Simulation summary

crystal; space group; case; functional; remark; computed minimum direct energy gap [eV]; experiment
Ga2AlBAs4; Pm, monoclinic; +1.5% uniaxial strain parallel to [100]; revPBE+D3(BJ); -; 0.561; -
AsSbSeTe2; Cm, monoclinic; -; rev-vdW-DF2; doubtful: the gap is so narrow that the bands may be crossed or inverted; 0.166; -
Ba2SrTi3O9; Cmmm, orthorhombic; -3.6% uniaxial strain parallel to [010]; HSE03; -; 2.959; -
MgLaYO4; I4mm, tetragonal; P = 4 GPa; WC; -; 2.754; -
Be3CS; P3m1, trigonal; -3.6% (0001) biaxial strain, out-of-plane dimension fixed; TPSS; -; 1.980; -
TiSiO4; Cmmm; +2% uniaxial strain along [001]; TASK; -; 1.920; -
ordered Hf0.25Zr0.75O2; Amm2, orthorhombic; -; HSE06@PBE; -; 6.271; -
trigonal Ge2Sb2Te5; -; -; GW (G₀W₀@PBE); -; 0.505; optical gap = 0.5 eV (hexagonal)